First-principles data

## Al2PAs [P-4m2], +2% biaxial strain in the (001) plane
GFN1-xTB (tight binding) results
E_strained − E_unstrained: 4.715 meV per atom
average in-plane normal stress (+ tensile, − compressive): 1.708 GPa

## GaBP2 [P3m1], +3.6% biaxial strain in the (0001) plane
PET-OMat-S (machine-learned potential) results
E_strained − E_unstrained: 26.63 meV per atom
average in-plane normal stress (+ tensile, − compressive): 7.068 GPa